DFT results

Al (space group Fm-3m), cleavage through a sheet of P on Al sites in the (111) plane, 3.63 P per nm² or 1 per 4 primitive cells of the plane, neutral cell, cut between atomic planes 2.30 Å apart by r2SCAN (remark: this method missed its lab check) -> E_seg per P atom (bulk → relaxed cleavage surface, negative values weaken cohesion) -0.90 eV, relative change in relaxed work of separation with respect to the pure crystal -27.8 %
Ru (space group P63/mmc), cleavage through a sheet of P on Ru sites in the (0001) plane, 3.95 P per nm² or 1 per 4 primitive cells of the plane, neutral cell, cut between atomic planes 2.13 Å apart by RPBE on rescaled r²SCAN geometries (remark: the same calculation in r2SCAN missed its lab check) -> E_seg per P atom (bulk → relaxed cleavage surface, negative values weaken cohesion) -1.64 eV, relative change in relaxed work of separation with respect to the pure crystal -20.9 %